Computed values

Formula & Symmetry & Functional & Result \\
\hline
Au$_{2}$BaBi$_{2}$ & P2$_{1}$/m & DFT (r2SCAN) & volumetric mass density 10.90 g/cc; formation energy with respect to competing phases -9 meV atom⁻¹; crystal binding energy relative to isolated atoms 3.26 eV/atom; total DOS at the Fermi energy 0.35 per eV per atom \\
FLa$_{2}$N & R$\bar{3}$m & DFT (r2SCAN) & volumetric mass density 7.04 g/cc; formation energy with respect to competing phases 60 meV atom⁻¹; crystal binding energy relative to isolated atoms 5.66 eV/atom; total DOS at the Fermi energy 0.31 per eV per atom \\
Li$_{4}$Pt$_{3}$Zn$_{2}$ & Cccm & r2SCAN+rVV10 & volumetric mass density 10.48 g/cc; formation energy with respect to competing phases 28 meV atom⁻¹; crystal binding energy relative to isolated atoms 3.67 eV/atom; total DOS at the Fermi energy 0.29 per eV per atom \\
Bi$_{2}$NiMnO$_{6}$ (bismuth nickel manganese oxide) & C2/c & r2SCAN+U & volumetric mass density 8.87 g/cc; formation energy with respect to competing phases 15 meV atom⁻¹ \\